Calculated properties

transition-state theory on rev-vdW-DF2//r2SCAN+rVV10 predicts that the reaction Ru(tmm)(CO)3 → Ru(tmm)(CO)3* (between the inhibitors; Ru(tmm)(CO)3 = tricarbonyl(trimethylenemethane)ruthenium) at a full inhibitor layer of trimethoxy(propyl)silane (bound by Si(nPr)(OMe)3 → SiC6H15O3* + ½ H2; 1.4 per nm²) on bare Co(0001) (1.47 nm² cell, gas at 10 Pa) (remark: not checked against measurements; from a constrained structure, not a true saddle; the top may be a constrained point on the way into the layer; with estimated vibrations) has a log k (base 10, k in s⁻¹) for the surface reaction from the adsorbed state at 250 °C of 7.3. transition-state theory on HSE06-D3(BJ)//r2SCAN+rVV10 predicts that the reaction [C6H5N]H* + Ru(EtCp)2 → [C6H5N]Ru(EtCp)* + EtCpH (Ru(EtCp)2 = bis(ethylcyclopentadienyl)ruthenium) at a full inhibitor layer of aniline (bound by aniline → C6H6N* + H*; 1.7 per nm²) on HfO₂ (amorphous, bare surface) (1.19 nm² surface unit cell, gas-phase pressure of 10 Pa) (remark: not checked against measurements; one patch of a glass that a learned potential made; with estimated vibrations) has a log10 of the back-reaction rate constant in s⁻¹ at 250 °C of 4.8, an Arrhenius activation energy for desorption of the gaseous product at 250 °C of 0.57 eV, a lg(k_des/s⁻¹) for gaseous product desorption, T = 250 °C of 12.2 and a base-10 logarithm of the reactive sticking coefficient, 250 °C of -27.5. transition-state theory on optB88-vdW//r2SCAN+rVV10 predicts that the reaction Co(CO)3(NO) → O* + C3CoNO3* at a full inhibitor layer of aniline (bound by aniline → C6H6N* + ½ H2; 4.5 per nm²) on clean TiN(100) (1.78 nm² surface unit cell, gas-phase pressure of 10 Pa) (remark: not checked against measurements; with estimated vibrations) has a kB T² d ln k/dT for the reaction from the adsorbed state at 250 °C of 2.10 eV, a log k (base 10, k in s⁻¹) for the surface reaction from the adsorbed state at 250 °C of -9.6, a log10 of the back-reaction rate constant in s⁻¹ at 250 °C of -3.9 and a base-10 logarithm of the reactive sticking coefficient, 250 °C of -23.7. rev-vdW-DF2//r2SCAN+rVV10 gives tricarbonyl(trimethylenemethane)ruthenium adsorbed on a full inhibitor layer of (dimethylamino)trimethylsilane (bound by SiMe3(NMe2) → SiC3H9* + C2H6N*; 1.2 per nm²), less one molecule per cell, on W(110) surface covered by half a monolayer of oxygen on triply coordinated sites in a (2×1) pattern (in-plane cell area 1.70 nm²) (remark: not checked against measurements) an E_ads of the molecule (negative = bound) of -0.66 eV. transition-state theory on rev-vdW-DF2//r2SCAN+rVV10 gives the reaction [C4H9S]* + TaCl5 → Cl* + [C4H9S]TaCl4 at a full inhibitor layer of butanethiol (bound by BuSH → C4H9S* + ½ H2; 5.7 per nm²) on bare Ru(0001) (1.57 nm² cell, gas at 10 Pa) (remark: not checked against measurements; from a constrained structure, not a true saddle; the top may be a constrained point on the way into the layer; with estimated vibrations) a kB T² d ln k/dT for the reaction from the adsorbed state at 400 °C of 2.43 eV, a log k (base 10, k in s⁻¹) for the surface reaction from the adsorbed state at 400 °C of -6.3 and a base-10 logarithm of the reactive sticking coefficient, 400 °C of -19.7. optB88-vdW//r2SCAN+rVV10 predicts that the reaction MoCl5 → MoCl5* (between the inhibitors) at a full inhibitor layer of aniline (bound by aniline → C6H6N* + ½ H2; 3.7 per nm²) on bare Cu(110) (1.08 nm² cell) (remark: not checked against measurements; the adsorbed precursor is ionized, so this holds only at about one per cell; the top may be a constrained point on the way into the layer) has a barrier height measured from the adsorbed state of 0.38 eV. transition-state theory on HSE06-D3(BJ)//r2SCAN+rVV10 gives the reaction O-H* + Cu(hfac)2 → O-Cu(hfac)* + Hhfac (Cu(hfac)2 = bis(hexafluoroacetylacetonato)copper) at a full inhibitor layer of (dimethylamino)trimethylsilane (bound by SiMe3(NMe2) + H* → SiC3H9* + C2H7N; 0.7 per nm²) on methylated a-SiO₂ (SiOCH model) with 2.8 Si-CH₃ and 1.4 OH per nm² (1.45 nm² surface unit cell, gas-phase pressure of 10 Pa) (remark: not checked against measurements; no saddle was found; one patch of a glass that a learned potential made; the products lie above the transition state; the slab may have a lower form; with estimated vibrations) a base-10 logarithm of the reactive sticking coefficient, 250 °C of -11.7. rev-vdW-DF2//r2SCAN+rVV10 predicts that diethylzinc adsorbed on a full inhibitor layer of butanethiol (bound by BuSH → C4H9S* + ½ H2; 5.9 per nm²), less one molecule per cell, on clean (110) surface of molybdenum (in-plane cell area 1.54 nm²) (remark: not checked against measurements) has an E_ads of the molecule (negative = bound) of -0.35 eV.